Computed values

[HSE06 ΔSCF on r2SCAN+rVV10 geometries] hydroxylated α-Al2O3(0001), with 15.3 bridging OH per nm², C atom (bonded to H, O and 2 C; C-O 1.41 Å, C-C 1.52 Å) of intact adsorbed Ti(OiPr)4, coverage 0.73 per nm² (remark: not checked against measurements): core-level C 1s binding-energy shift (relative to C bonded to H, O and 2 C in gaseous Ti(OiPr)4) = -0.17 eV
[PBEsol ΔSCF on r2SCAN+rVV10 geometries] α-cristobalite SiO2(101) slab with single (Q3) silanols at a coverage of 4.9 nm⁻², C atom (bonded to H and 3 C; one of 3 alike) of intact adsorbed Al(iBu)3, adsorbed at an areal density of 0.61/nm² (remark: not checked against measurements): core-level C 1s binding-energy shift (relative to C bonded to H and 3 C in gaseous Al(iBu)3) = -0.59 eV
[PBEsol ΔSCF on r2SCAN+rVV10 geometries] clean RuAl(110), C atom (in C14H17Ru; bonded to 3 C and Ru; one of 2 alike) of reacted Ru(EtCp)2 (split into C14H17Ru (on Al and Ru) and H (on Ru)), adsorbed at an areal density of 1.00/nm² (remark: not checked against measurements; other products may be lower): core-level C 1s binding-energy shift (relative to C bonded to 3 C and Ru in gaseous Ru(EtCp)2, after adding the adsorbate-free surface's work function) = -0.52 eV
[r2SCAN ΔSCF on r2SCAN+rVV10 geometries] p(2×2) asymmetric-dimer reconstruction of clean Si(100), C atom (in C2H6N; bonded to 3 H and N; one of 2 alike) of the adsorbed product of the step HfCp(NMe2)3 → Hf(C5H5)(NMe2)2* + NMe2*, adsorbed at an areal density of 0.85/nm² (remark: not checked against measurements; the product may have lower forms): C 1s binding energy shift vs. C bound to 3 H and N in HfCp(NMe2)3 vapor = -0.30 eV, C 1s BE shift (initial-state only, vs. C bound to 3 H and N in CpHf(NMe2)3 gas) = 1.16 eV, final-state component of the C 1s CLS vs C bonded to 3 H and N in HfCp(NMe2)3(g) = -1.46 eV
[PBEsol ΔSCF on r2SCAN+rVV10 geometries] hydroxylated monoclinic HfO2 (-111) facet with 2.3 terminal OH and 2.3 μ-OH groups per nm², C atom (in C2H7OSi; bonded to 3 H and Si; one of 2 alike) of the adsorbed product of the step O-SiMe2(NMe2)* + H2O → O-SiMe2(OH)* + HNMe2 (earlier: SiMe2(NMe2)2 binds at O-H and loses NMe2 as HNMe2), adsorbed at an areal density of 0.76/nm² (remark: not checked against measurements; the product may have lower forms): C 1s core-level binding energy minus that of C bonded to 3 H and one Si in SiMe2(NMe2)2(g) = -0.32 eV
[r2SCAN ΔSCF on r2SCAN+rVV10 geometries] Ru(0001), with a quarter layer of O in hcp hollows (2×2), C atom (bonded to 3 H and Al) of intact adsorbed AlMe3, coverage 0.99 per nm² (remark: not checked against measurements; partly dissociated, with a bond stretched by over 18%; at best metastable, as a reacted form is lower): ΔBE(C 1s) vs. C bonded to 3 H and Al in AlMe3(g) (adsorbate-free surface work function added) = -0.91 eV, initial-state part of the C 1s shift (relative to C bonded to 3 H and Al in gaseous AlMe3, after adding the adsorbate-free surface's work function) = 0.83 eV, final-state (screening) part of the C 1s shift (relative to C bonded to 3 H and Al in gaseous AlMe3, after adding the adsorbate-free surface's work function) = -1.74 eV
[r2SCAN ΔSCF on r2SCAN+rVV10 geometries] pristine Mo(110), C atom (in C8H10O2Ru; bonded to 3 C and Ru; one of 2 alike) of the adsorbed product of the step Ru(dmbd)(CO)3 → Ru(dmbd)(CO)2* + CO* (dmbd = 2,3-dimethylbutadiene), adsorbed at an areal density of 0.89/nm² (remark: not checked against measurements; the product may have lower forms; a charge-transfer final state, so the main line may lie higher): core-level C 1s binding-energy shift (relative to C bonded to 3 C and Ru in gaseous Ru(dmbd)(CO)3, after adding the adsorbate-free surface's work function) = -1.73 eV, final-state (screening) part of the C 1s shift (relative to C bonded to 3 C and Ru in gaseous Ru(dmbd)(CO)3, after adding the adsorbate-free surface's work function) = -2.04 eV
[r2SCAN ΔSCF on r2SCAN+rVV10 geometries] clean TiN(100), C atom (in C9H17HfN2; bonded to H, 2 C and Hf; one of 5 alike) of the adsorbed product of the step HfCp(NMe2)3 → Hf(C5H5)(NMe2)2* + NMe2*, adsorbed at an areal density of 0.86/nm² (remark: not checked against measurements; the program warned about the relaxation's electronic state; the product may have lower forms): core-level C 1s binding-energy shift (relative to C bonded to H, 2 C and Hf in gaseous HfCp(NMe2)3, after adding the adsorbate-free surface's work function) = -1.80 eV, initial-state part of the C 1s shift (relative to C bonded to H, 2 C and Hf in gaseous HfCp(NMe2)3, after adding the adsorbate-free surface's work function) = 0.55 eV, final-state (screening) part of the C 1s shift (relative to C bonded to H, 2 C and Hf in gaseous HfCp(NMe2)3, after adding the adsorbate-free surface's work function) = -2.35 eV
[PBEsol ΔSCF on HSE06 geometries] nitrided SiO2/4H-SiC (polar faces), C atom (bonded to 4 Si at 1.85 to 1.97 Å; 3.7 Å from the defect's centre; 3.9 Å into the 4H-SiC from the interface at the Si face (0001) of 4H-SiC) at interstitial H (charge -1; 2.5 Å into the 4H-SiC from the interface at the Si face (0001) of 4H-SiC) in a stack (remark: atoms' shifts narrowly missed their lab check; one small model of the interface): shift in the carbon 1s core-electron binding energy from its mean inside the pristine 4H-SiC = -0.77 eV, C 1s core-level shift in the initial-state approximation, relative to the average for atoms inside the 4H-SiC in the absence of the defect = -0.77 eV, final-state contribution to the C 1s core-level shift relative to the mean line inside defect-free 4H-SiC = 0.00 eV
[r2SCAN ΔSCF on HSE06 geometries] 4H-SiC(0001)/Al2O3 interface structure, C atom (bonded to 3 Si at 1.86 to 1.88 Å and 1 Al at 2.12 Å; 2.9 Å from the defect's centre; 0.8 Å into the 4H-SiC from the interface at the C face (000-1) of 4H-SiC) at a C dangling bond (backed by three Si) (charge -1; 0.9 Å into the 4H-SiC from the interface at the C face (000-1) of 4H-SiC) in a stack (remark: atoms' shifts narrowly missed their lab check; one small model of the interface): shift in the carbon 1s core-electron binding energy from its mean inside the pristine 4H-SiC = -0.71 eV
[RPBE ΔSCF on r2SCAN+rVV10 geometries] bare, distorted (100) surface of cubic TaN, C atom (bonded to 3 H and Si; one of 3 alike) of intact adsorbed SiMe3Cl, adsorbed at an areal density of 0.65/nm² (remark: not checked against measurements; the thin slab distorts; the surface is metastable, as it has a lower form; the slab is probably too thin, so it may be 0.4 eV off; at best metastable, as a reacted form is lower; a charge-transfer final state, so the main line may lie higher): BE(C 1s) + Φ(adsorbate-free surface) − BE(C 1s, C bonded to 3 H and Si in SiMe3Cl gas) = -0.85 eV